DFT results

4H-SiC:Tl (P63mc, [Tl] = 1.3×10²¹ cm⁻³, 2.78% of Si sites), ordered neutral h-site dopants, 4 C neighbors, undoped-host lattice (r2SCAN), site sym. 3m, w/o SOC / HSE06 on r2SCAN geometries (remark: not checked against measurements; another form is close in energy, and other methods may prefer it) / energy shift of the lowest minority-spin split CBM level relative to the undoped host 0.054 eV / minority-spin spectral weight of the lowest CBM sublevel 72 % / doping-induced conduction-band-edge shift ΔEc for the second-lowest split component (minority spin) 0.295 eV / CBM spectral weight in the second lowest of its split levels (minority spin) 23 %
F-43m AlAs containing 3.4×10²⁰ cm⁻³ of Te_As defects (1.56% of As sites), non-SOC calculation, ordered array of neutral impurities, host at its undoped r2SCAN lattice constants / LAK on r2SCAN geometries (remark: not checked against measurements) / doping-induced shift of the lowest level of the split conduction band edge -0.086 eV / Bloch spectral weight of the lowest-lying level of the split CB edge 33 % / change in energy on doping of the second-lowest level arising from the conduction band edge splitting 0.000 eV / Bloch spectral weight of the next-to-lowest level of the split CB edge 67 %
As-doped ZnO (P63mc, 2.78% of Zn sites substituted, 1.2×10²¹ cm⁻³), dopants neutral and periodically arranged, cell fixed at undoped r2SCAN, Wyckoff site symmetry m, no SOC / LAK on r2SCAN geometries (remark: not checked against measurements; another form is close in energy, and other methods may prefer it) / doping-induced shift of the lowest level of the split conduction band edge -1.296 eV / Bloch spectral weight of the lowest-lying level of the split CB edge 15 % / change in energy on doping of the second-lowest level arising from the conduction band edge splitting 0.260 eV / Bloch spectral weight of the next-to-lowest level of the split CB edge 79 %
Si3Ge (P-4m2) with V on 6.25% of the Ge sites (7.5×10²⁰ cm⁻³), ordered alloy, periodic array of neutral dopants, at the undoped r2SCAN lattice, no spin-orbit coupling / TASK on r2SCAN geometries (remark: not checked against measurements) / energy shift of the lowest minority-spin split CBM level relative to the undoped host -0.070 eV / minority-spin spectral weight of the lowest CBM sublevel 53 % / doping-induced conduction-band-edge shift ΔEc for the second-lowest split component (minority spin) 0.330 eV / CBM spectral weight in the second lowest of its split levels (minority spin) 35 %